First-principles data

Calculations on KAlSe2 (R-3m) with PET-OMat-S (machine-learned potential) yield a bulk modulus of 43 GPa.
With PET-OMat-S (machine-learned potential), we obtain for Sc2Ru3Sn (P-3m1) a bulk modulus of 154 GPa.
Calculations on CdSn2ZnO4 (Pm) with MACE-MPA-0 (machine-learned potential) yield a bulk modulus of 51 GPa.
With DFT (PBEsol), we obtain for BaCuAlSi2 (I-4m2) a bulk modulus of 79 GPa.
With DFT (PBEsol), we obtain for VTa2Nb2 (C2/m) a bulk modulus of 193 GPa.
With PET-MAD-S 1.6 (machine-learned potential), we obtain for V3Te4 (P6_3/m) a bulk modulus of 51 GPa.
Calculations on Ti2Zr2GeSi (P4mm) with MACE-MPA-0 (machine-learned potential) yield a bulk modulus of 117 GPa.
With DFT (PBEsol), we obtain for VPt4 (I4/m) a bulk modulus of 282 GPa.